Calculated properties

MACE-MPA-0 (machine-learned potential) predicts that orthorhombic Zn<sub>5</sub>CdGeO<sub>8</sub> (Immm) has a ΔH<sub>f</sub> of -1.46 eV atom⁻¹. MACE-MPA-0 (machine-learned potential) gives rhombohedral Ga<sub>3</sub>Al<sub>5</sub>N<sub>7</sub>As (R3m) a ΔH<sub>f</sub> of -0.89 eV atom⁻¹. PBEsol predicts that tetragonal Tl<sub>2</sub>NbSCl<sub>5</sub> (I4mm) has a ΔH<sub>f</sub> of -1.12 eV atom⁻¹. PET-MAD-S 1.6 (machine-learned potential) predicts that tetragonal silver lanthanum yttrium sulfide Ag<sub>2</sub>LaYS<sub>4</sub> (I-4m2) has a ΔH<sub>f</sub> of -1.59 eV atom⁻¹. MACE-MPA-0+D3(BJ) (machine-learned potential) predicts that Ir4Sb4TeS3 (R3) has a ΔH<sub>f</sub> of -0.53 eV atom⁻¹. LDA gives B2 ruthenium monosilicide (remark: doubtful: it includes the strain energy of another functional's geometry) a ΔH<sub>f</sub> of -0.70 eV atom⁻¹. In experiments on RuSi (phase not stated), the formation enthalpy is -67 kJ/mol (298 K). PET-OMat-S (machine-learned potential) gives orthorhombic CGeSi<sub>3</sub> (Imm2) a ΔH<sub>f</sub> of 0.17 eV atom⁻¹. PBEsol predicts that Mg2SnS4 (Fd-3m) has a ΔH<sub>f</sub> of -0.98 eV atom⁻¹. HSE06 predicts that Y3Cu3SeS5 (P31m) has a ΔH<sub>f</sub> of -1.59 eV atom⁻¹. r2SCAN predicts that La2NiSb (Pnma) has a ΔH<sub>f</sub> of -0.91 eV atom⁻¹. PBEsol predicts that trigonal WCrSi<sub>4</sub>C<sub>6</sub> (P3m1) has a ΔH<sub>f</sub> of 0.11 eV atom⁻¹. HSE06 predicts that tetragonal Sc-Ag-Zn compound Sc<sub>5</sub>Ag<sub>4</sub>Zn (P4/mmm) has a ΔH<sub>f</sub> of -0.31 eV atom⁻¹. PBEsol gives Hf2TaGe2 (P4/mbm) a ΔH<sub>f</sub> of -0.71 eV atom⁻¹. LDA predicts that pyrite-type ruthenium(IV) sulfide (Pa-3) (remark: doubtful: it includes the strain energy of another functional's geometry) has a ΔH<sub>f</sub> of -0.85 eV atom⁻¹. In the lab, it shows a formation enthalpy of -49.2 kcal/mol (298 K). TM gives tetragonal Mn-Co-Ni compound Mn<sub>2</sub>CoNi<sub>9</sub> (P4/mmm) (remark: doubtful: it includes the strain energy of another functional's geometry) a ΔH<sub>f</sub> of -0.09 eV atom⁻¹. SevenNet-l3i5 (machine-learned potential) gives CdAuGa (Pnma) a ΔH<sub>f</sub> of -0.18 eV atom⁻¹. MS1 predicts that MgPd5Cd2 (I4/mmm) has a ΔH<sub>f</sub> of -0.44 eV atom⁻¹. MS-B86bl gives Ag5Al (Cmmm) (remark: doubtful: it includes the strain energy of another functional's geometry) a ΔH<sub>f</sub> of -0.08 eV atom⁻¹. PBEsol predicts that orthorhombic molybdenum cobalt nickel silicide MoCoNi<sub>2</sub>Si<sub>5</sub> (Imm2) has a ΔH<sub>f</sub> of -0.38 eV atom⁻¹. r2SCAN predicts that CoCuNi4Al8 (P2/m) has a ΔH<sub>f</sub> of -0.56 eV atom⁻¹. r2SCAN gives Zr3C4 (Immm) a ΔH<sub>f</sub> of -0.24 eV atom⁻¹. AM05 predicts that tetragonal yttrium ruthenium zinc carbide Y<sub>2</sub>RuZnC (P4/mmm) (remark: doubtful: it includes the strain energy of another functional's geometry) has a ΔH<sub>f</sub> of -0.38 eV atom⁻¹. MACE-MPA-0 (machine-learned potential) gives tetragonal LuZnSbO (P4/nmm) (remark: doubtful: it relaxed to a cell whose proportions differ from the given one's by over 8%) a ΔH<sub>f</sub> of -1.76 eV atom⁻¹. optB88-vdW gives orthorhombic La-Pd-Ga compound La<sub>3</sub>Pd<sub>4</sub>Ga<sub>4</sub> (Immm) (remark: doubtful: it includes the strain energy of another functional's geometry) a ΔH<sub>f</sub> of -0.82 eV atom⁻¹. r2SCAN predicts that tetragonal Tl<sub>5</sub>AuO<sub>2</sub>Se (P4/mmm) (remark: doubtful: two programs disagree under PBEsol) has a ΔH<sub>f</sub> of -0.35 eV atom⁻¹. PBEsol+D3 predicts that tetragonal MgHF (P4/nmm) has a ΔH<sub>f</sub> of -1.80 eV atom⁻¹. WC predicts that monoclinic Ag<sub>2</sub>CdSnSTe<sub>3</sub> (Cc) (remark: doubtful: it includes the strain energy of another functional's geometry) has a ΔH<sub>f</sub> of -0.13 eV atom⁻¹. WC predicts that orthorhombic Zr-Pd-Au-Ga compound Zr<sub>2</sub>PdAuGa<sub>4</sub> (Amm2) (remark: doubtful: it includes the strain energy of another functional's geometry) has a ΔH<sub>f</sub> of -0.60 eV atom⁻¹. SG4 gives tetragonal ZnHg<sub>4</sub>Se<sub>2</sub>Te<sub>3</sub> (I-4m2) a ΔH<sub>f</sub> of -0.18 eV atom⁻¹. PET-MAD-S 1.6 (machine-learned potential) gives tetragonal yttrium phosphide Y<sub>2</sub>P (P4/nmm) a ΔH<sub>f</sub> of -1.09 eV atom⁻¹. SOGGA11 gives monoclinic Fe-Co compound Fe<sub>13</sub>Co<sub>2</sub> (C2/m) (remark: doubtful: it includes the strain energy of another functional's geometry) a ΔH<sub>f</sub> of 0.00 eV atom⁻¹. TPSS gives rhombohedral LaKSeTe (R3m) a ΔH<sub>f</sub> of -1.71 eV atom⁻¹.